Compound	Symmetry	System	Method	Remark	A(⁹¹Zr) principal value (smallest in magnitude) [MHz]	⁹¹Zr principal hyperfine coupling constant of intermediate magnitude [MHz]	Largest-magnitude principal value of the ⁹¹Zr hyperfine tensor [MHz]
monoclinic ZrO2	P21/c	Cl on O's site next to a vacancy of O, charge +2, spin 1/2, on the O site with 3 Zr at a mean 2.09 Å and the O site with 3 Zr at a mean 2.09 Å, about C1 symmetry, nucleus: Zr with 5 O at 2.02 to 2.14 Å and 1 Cl at 2.43 Å, 3.61 Å from the atom with the most spin	HSE06	hardly checked against measurements for such a metal; much of the isotropic part may be the PAW potential's error; the isotropic part is numerically unsure by about 3 MHz; the orbital term is left out, and may be large; the isotropic part lacks core polarization	0.65	6.56	-16.2